Calculated properties

Q: What does DFT-r2SCAN give for tetragonal Sc3 Te4 (I4/mmm, no. 139)?
A: The heat of formation is -1.37 eV per atom.

Q: What does r2SCAN+rVV10 give for triclinic Nb1 O7 Sb3 (P-1, no. 2)?
A: The heat of formation is -1.85 eV per atom.

Q: What does DFT-r2SCAN give for tetragonal Ge1 Si2 Y5 (I4/mcm, no. 140)?
A: The heat of formation is -0.77 eV per atom.

Task: estimate the DFT-r2SCAN result for tetragonal Ga2 Mg4 Nd1 (P4_2/mnm, no. 136).
Answer: heat of formation -0.32 eV per atom